r²SCAN+rVV10 gives the band of the Si-O stretch of O bonded to Hf and Si (mixed with the Hf-O stretch of O bonded to Hf and Si; one mode per cell) at the reacting site before the step Hf-O-H* + InMe3 → Hf-O-InMe2* + CH4 (earlier: HfCl4 binds at O-H and loses Cl as HCl, then H2O replaces the grafted group's Cl with OH, releasing HCl (three times)) on (101)-oriented alpha-cristobalite SiO<sub>2</sub> with 4.9 Q3 Si-OH surface sites per nm² (cell covering 1.6 square nanometres) (remark: not checked against measurements) an IR intensity per cell from the dynamic dipole normal to the surface of 380 km/mol.
ωB97M-V//ωB97X-D3(BJ) predicts that the gas-phase dissociative ionization e⁻ + Co(acac)(CO) → Co(CO)⁺ + acac + 2 e⁻ (acac: acetylacetonato) (remark: not checked against measurements) has a thermodynamic threshold (T = 0 K) of 11.12 eV.
DD-r²SCAN predicts that interstitial H next to interstitial O in monoclinic HfO2 [P21/c] (net spin 1 μB at charge -2 and 0 μB at charge -3, in a metastable form at charge -3) (remark: one charge is never the lowest (negative U); the pair isn't bound at some charges; one vibration describes it poorly; the host also self-traps holes; such values missed their lab check) has a PL band width W(0 K) for hole capture by the -3 state of 0.43 eV.
r²SCAN gives Bi diffusing by the vacancy mechanism in ZrSi<sub>2</sub> [Cmcm, #63] (on Si's site, paired with a Si vacancy, axes c < a < b) a Bader charge on Bi in the most stable configuration of -0.38 e, a magnetic moment of Bi in the lowest-energy state of 0 μB, a defect relaxation volume in the ground state of 9.2 Å^3, a shortest Bi–Si interatomic distance in the most stable configuration of 2.79 Å and a shortest Bi–Zr interatomic distance in the most stable configuration of 2.85 Å.
HSE06-D3//r²SCAN+rVV10 predicts that Pt(MeCp)Me3 adsorbed on bare β-Si3N4(0001) (0.67 intact molecules per nm²) (remark: not checked against measurements; partly dissociated, with a bond stretched by over 18%; the surface is metastable, as it has a lower form; at best metastable, as a reacted form is lower in r2SCAN+rVV10) has an adsorption energy (negative if bound) of -2.68 eV.
RPBE predicts that MgO [Fm-3m, #225] (tensile axis ∥ [100], all other σ<sub>ij</sub> = 0) (remark: past the first instability in r2SCAN) has a true axial stress σ<sub>t</sub> under 10% tensile strain of 10.9 GPa.
LAK on r²SCAN geometries predicts that an O atom (bonded to 2 In and 1 Ga; 3.83 Å from the defect) at an O vacancy (charge +2; the missing O was bonded to 2 In and 1 Ga; nearest metals Ga at 2.1 Å, In at 2.3 Å, In at 2.4 Å, In at 3.4 Å and In at 3.6 Å) in a-InGaO (In:Ga = 2:1) (remark: such values missed their lab check; a learned potential made the glass) has a C_Q (e²qQ/h) of ¹⁷O of 4.11 MHz.
PBEsol ΔSCF on r²SCAN+rVV10 geometries predicts that an O atom (in CO; bonded to C, and to W of the surface; one of 2 alike) of the adsorbed product of the step Co(C5H5)(CO)* → Co(C5H5)* + CO* (earlier: CoCp(CO)2 dissociates at its bond to CO) on bare W(110) (coverage 0.88 per nm²) (remark: its lab check passed, but had no case like this; the product may have lower forms) has a BE(O 1s) relative to the Fermi edge with single-line experimental calibration of 531.19 eV.
r²SCAN with a full core hole predicts that an O atom (neighbours Ga at 1.84 Å (which has 4 O), Ga at 1.87 Å (4 O), Ga at 1.93 Å (5 O)) in amorphous Ga-Zn oxide (Ga:Zn = 5:1) (defect-free, quenched sample 2, 1 eV broadening, energy scale calibrated to ZnO's measured peak) (remark: such values missed their lab check; a learned potential made the glass) has an O K-edge onset energy (σ = 0.25 Mb) of 532.80 eV, an intensity-weighted mean energy of the O K-edge absorption (528–548 eV) of 539.12 eV, a photon energy of the 1st of 3 absorption maxima at the oxygen K edge of 535.5 eV, a hν at the 2nd of 3 O K-edge absorption maxima of 540.8 eV and an O K-edge absorption peak energy (3rd of 3 peaks) of 544.4 eV.
r²SCAN predicts that a Ga atom (bonded to 4 O at 1.83 to 1.88 Å) in a-Ga<sub>2</sub>O<sub>3</sub> (defect-free, melt-quenched sample 8) (remark: such values missed their lab check; a learned potential made the glass) has a ⁷¹Ga quadrupolar coupling constant C_Q of -13.2 MHz and an asymmetry η<sub>Q</sub> of the quadrupole coupling tensor of 0.67.
HSE06-D3(BJ)//r²SCAN+rVV10 gives the reaction O-H* + AlEt3 → O-AlEt2* + C2H6 (first ligand exchange) on OH-covered a-InGaZnO<sub>4</sub> with 6.9 OH sites per nm² (calculated in a cell of 1.16 square nanometers) (remark: not checked against measurements; one patch of a glass that a learned potential made) an energy of adsorption of the unreacted species (exothermic taken as negative) of -2.08 eV, an energy of reaction ΔE<sub>r</sub> (reactants and products both separated) of -3.22 eV, a reaction energy ΔE<sub>r</sub> before product desorption, referenced to the separated reactants of -3.65 eV and an energy cost of releasing the product molecule from the surface into the gas phase of 0.43 eV.
HISS gives an O dangling bond (backed by three Hf) with F in place of the O near the interface of amorphous HfO2 on monolayer MoS2 (1.5 Å deep in a-HfO<sub>2</sub>, measured from interface 2) (remark: one site in one model; shallow levels aren't counted) an energetically favoured defect charge q throughout the energy gap of single-layer MoS<sub>2</sub> of 0.00 e.